Within optB88-vdW, Cd substituting for Cu in Pt7Cu (Fm-3m) (1 in 4) (remark: doubtful: it includes the strain energy of another functional's geometry) is found to have a ΔE_sub of -0.48 eV. Copper on the iron site (Cu_Fe) in V2MoFe (P4/mmm, tetragonal) (1 in 8) was studied in PBEsol, where its ΔE_sub equals 0.83 eV. Within r2SCAN, hafnium on the zirconium site (Hf_Zr) in Zr3Zn3N (Fd-3m, cubic) (1 in 12) is found to have a ΔE_sub of 0.14 eV. Within PBEsol, silicon on the carbon site (Si_C) (site 1 of 6) in Ta2Mo3CrC6 (P3m1, trigonal) (1 in 24) is found to have a ΔE_sub of 2.80 eV. Within PBEsol, Cl substituting for Te (next to 5 Ba and 1 Ca) in Ba3CaTe4 (Cmmm) (1 in 16) is found to have a ΔE_sub of -0.67 eV. Within r2SCAN, Zn substituting for Cu in ScCuSnS3 (P21/m) (1 in 6) is found to have a ΔE_sub of 0.42 eV. Within vdW-DF3-opt1, Bi substituting for Sb in Y3SbO7 (Cmcm) (1 in 4) (remark: doubtful: it includes the strain energy of another functional's geometry) is found to have a ΔE_sub of 2.69 eV. Within r2SCAN, copper on the cobalt site (Cu_Co) (8-fold site) in Fe2Co3 (I4/mmm, tetragonal) (1 in 15) is found to have a ΔE_sub of 0.97 eV. Molybdenum on the vanadium site (Mo_V) (next to 4 Co, 6 Ga and 4 V) in V3Co2Ga2 (R-3m, rhombohedral) (1 in 12) was studied in BEEF-vdW (remark: doubtful: it includes the strain energy of another functional's geometry), where its ΔE_sub equals 0.41 eV. Selenium on the phosphorus site (Se_P) (site 3 of 4) in In5AlP4As2 (Pm, monoclinic) (1 in 16) was studied in r2SCAN (remark: doubtful), where its ΔE_sub equals 0.22 eV. Within r2SCAN, sulfur on the oxygen site (S_O) (4-fold site) in RbScSe2O6 (P63mc, hexagonal) (1 in 24) is found to have a ΔE_sub of 2.69 eV. Within PBEsol, lanthanum on the niobium site (La_Nb) in C15 NbCo2 (Fd-3m, cubic) (1 in 8) is found to have a ΔE_sub of 1.42 eV.